With HSE06 ΔSCF on r2SCAN geometries, we obtain for Ga on Zn's site next to Li on Zn's site in InGaZnO4 [P2/m] (Ga and Zn ordered in rows, charge 0, atom: Li with 5 O at 1.93 to 2.46 Å, part of the defect) (remark: such values missed their lab check, which had only other elements) a ΔEB(Li 1s) relative to Li_Zn (q = -1) of 0.42 eV.